Calculated properties

[r2SCAN] oxygen vacancy with an added chlorine atom near the interface of orthorhombic Hf0.5Zr0.5O2(100) deposited on amorphous Al2O3, 0.0 Å deep in a-Al2O3, measured from interface 1 (remark: one site in one model; the same calculation in HSE06 missed its lab check): Fermi energy, from the orthorhombic Hf0.5Zr0.5O2 VBM, at which charge states +2 and +1 are equally stable = 0.68 eV, Fermi energy, from the orthorhombic Hf0.5Zr0.5O2 VBM, at which charge states +1 and -1 are equally stable = 4.36 eV
[G0W0@ωB97X-D3(BJ)//ωB97X-D3(BJ)] gaseous GaH2(NHMe), name: dihydrido(methylamido)gallium (remark: not checked against measurements): negative of the energy of occupied level 2 relative to vacuum, counted from the highest, degenerate levels grouped = 11.2 eV, negative of the energy of occupied level 3 relative to vacuum, counted from the highest, degenerate levels grouped = 11.8 eV, negative of the energy of occupied level 4 relative to vacuum, counted from the highest, degenerate levels grouped = 13.9 eV, negative of the energy of occupied level 5 relative to vacuum, counted from the highest, degenerate levels grouped = 14.8 eV, negative of the energy of occupied level 6 relative to vacuum, counted from the highest, degenerate levels grouped = 15.2 eV, negative of the energy of occupied level 7 relative to vacuum, counted from the highest, degenerate levels grouped = 16.5 eV
[binary-encounter-Bethe (BEB) theory on G0W0 levels//ωB97X-D3(BJ)] gaseous AlEtCl2, name: dichloro(ethyl)aluminium (remark: this method missed its lab check): total electron ionization (EI) cross-section maximum = 15.5 Å²
[optB88-vdW//rev-vdW-DF2] Al(hfac)Cl2 adsorbed on Al/Cu-terminated η2-CuAl(001) (axes b < c < a), hfac: hexafluoroacetylacetonate (remark: the same calculation in rev-vdW-DF2 missed its lab check on binding energies): G_ads (harmonic), 10 Pa, 200 °C = -1.94 eV, G_ads (harmonic), 10 Pa, 300 °C = -1.63 eV, G_ads (harmonic), 10 Pa, 400 °C = -1.33 eV
[r2SCAN ΔSCF on r2SCAN+rVV10 geometries] (001)-oriented anatase TiO2 after surface hydroxylation (4.7 × 10¹⁴ terminal OH groups/cm²), O atom (bonded to Mo) of intact adsorbed MoOCl4, coverage 0.78 × 10¹⁴ cm⁻² (remark: its lab check passed, but had no case like this; the real surface's full reconstruction is left out; less sure, as electrons probably drifted into a level that the hole pulls down): O 1s BE (vs. E_vac of the adsorbate-free surface, one-point calibration to experiment) = 537.50 eV, O 1s relative binding energy (substrate line set to zero) = 1.85 eV, O 1s XPS shift due to final-state effects, measured from the substrate's own peak = 0.12 eV
[binary-encounter-Bethe (BEB) theory on G0W0 levels//ωB97X-D3(BJ)] gaseous RhH(PF3)4, name: hydridotetrakis(trifluorophosphine)rhodium (remark: not checked against measurements): total cross section for ionization by electron impact at 70 eV = 27.6 Å², total cross section for ionization by electron impact at 100 eV = 29.1 Å², total cross section for ionization by electron impact at 200 eV = 26.1 Å², total cross section for ionization by electron impact at 500 eV = 17.0 Å², total cross section for ionization by electron impact at 1000 eV = 10.7 Å²
[transition-state theory with Eckart tunneling on PBE0-D3(BJ)//ωB97X-D3(BJ)] Ti(CH3)Cl3 + CH3OH → Ti(CH3O)(CH3)Cl2 + HCl (gas-phase protonolysis) (remark: the same calculation in ωB97M-V missed its lab check on rates): common logarithm of the high-pressure limiting rate coefficient in cm³ molecule⁻¹ s⁻¹ at 100 °C = -16.0, common logarithm of the high-pressure limiting rate coefficient in cm³ molecule⁻¹ s⁻¹ at 200 °C = -15.6, common logarithm of the high-pressure limiting rate coefficient in cm³ molecule⁻¹ s⁻¹ at 300 °C = -15.3, common logarithm of the high-pressure limiting rate coefficient in cm³ molecule⁻¹ s⁻¹ at 400 °C = -15.1
[DD-PBE0 on HSE06 geometries] germanium, Ga–vacancy pair (Ga_Ge–V_Ge), at the experimental lattice constants, 0 charge state, spin-1/2, near-Cs symmetry (remark: sensitive to the k-mesh): total spin population on the Ga atoms = 0.00 electrons, total spin population on the Ge atoms = 1.00 electrons
[PBEsol on HSE06 geometries] HfO2 [Pca21], C on O's site next to Si on Hf's site, charge +1, spin 1/2, on the O site with 4 Hf at a mean 2.18 Å, about C1 symmetry, nucleus: Si with 3 O at 1.66 to 1.68 Å and 1 C at 1.85 Å, part of the defect, 1.85 Å from the atom with the most spin (remark: the electron may be partly the host's own; the isotropic part lacks core polarization): ²⁹Si isotropic hyperfine coupling constant = 28.3 MHz, axial spin-dipolar term b of the ²⁹Si A-tensor (A∥ = a_iso + 2b) = -2.91 MHz
[RPBE//r2SCAN+rVV10] clean CoO(100) slab, reaction CoCl2(NH3)* + 2 H* (on O) → Co vacancy holding 2 H + CoCl2(NH3)(g) at a top Co atom (originally bonded to 5 O), periodic surface cell, 1.42 nm² in area (remark: not checked against measurements; a structure isn't fully relaxed): E_des(etch product) = 1.01 eV
[RPBE] Ru diffusion along the coincidence interface between Cu (111) and Ti (0001), 4:3 interface supercell, azimuthal rotation 30°, misfit strain of -0.6% and -0.6% taken up by Ti (remark: the same calculation in r2SCAN missed its lab check; an idealized interface; metastable, as the host can rebuild around the defect; the defect probably lies lower away from the interface): activation energy difference relative to bulk diffusion, along the easiest direction = -0.78 eV, segregation-corrected activation energy difference, Qgb + E_seg − Q_bulk (easiest direction) = -1.89 eV
[LAK on r2SCAN geometries] amorphous indium gallium zinc oxide with an atomic ratio of In:Ga:Zn = 1:3:6, O atom (bonded to 1 In and 3 Zn; 2.95 Å from the defect) at an O vacancy (charge +2; the missing O was bonded to 4 Zn; nearest metals Zn at 2.1 Å, Zn at 2.6 Å, Zn at 2.8 Å, Zn at 2.9 Å and Ga at 3.5 Å) (remark: such values missed their lab check; a learned potential made the glass): ¹⁷O C_Q = -2.28 MHz